Calculations on the HCHO* → CH2* + O* step on iridium(111) carrying 2.5 preadsorbed N,N'-dimethylacetamidinate (Me-amd) ligands per nm² (1.61 nm² cell, Me-amd: N,N'-dimethylacetamidinate) with optB88-vdW//rev-vdW-DF2 (remark: the same calculation in rev-vdW-DF2 missed its lab check on clean surfaces' barriers; the clean surface's value is doubtful; the clean surface's cell may differ in width) yield an energy of the transition state less that on the clean surface, both relative to the gas of 0.04 eV.

With rev-vdW-DF2, we obtain for the reaction Ru(Me-amd)2(CO)2* → Ru(Me-amd)2(CO)* + CO* on Ru(10-15) precovered with 5.9 O per nm² (1.69 nm² cell, Me-amd: N,N'-dimethylacetamidinate) (remark: this method missed its lab check on clean surfaces' barriers; the layer rearranges into a higher form than its reference, and a lower one may exist; the search may have missed a lower arrangement of the layer; only an estimate, as no saddle converged; it binds differently on the clean surface) an energy of the transition state less that on the clean surface, both relative to the gas of 1.96 eV.

Calculations on the reaction (CH3)3CNH2* → CH3C(CH2)(CH3)NH2* + H* on Mo(110) precovered with 10.7 F per nm² (1.12 nm² cell) with rev-vdW-DF2 (remark: this method missed its lab check on clean surfaces' barriers; the layer has a lower arrangement that the search missed; the layer rearranges into a higher form than its reference, and a lower one may exist) yield an energy of the transition state less that on the clean surface, both relative to the gas of 0.05 eV.

With r²SCAN+rVV10//rev-vdW-DF2, we obtain for the reaction Rh(EtCp)(chd)* → Rh(cyclo[CH2CHCHCHCHCH])(EtCp)* + H* on Rh(111) precovered with 5.7 NH per nm² (1.57 nm² cell, chd: 1,3-cyclohexadiene) (remark: the same calculation in rev-vdW-DF2 missed its lab check on clean surfaces' barriers; the slab's lower magnetic state isn't used; it binds differently on the clean surface) an energy of the transition state less that on the clean surface, both relative to the gas of 1.19 eV.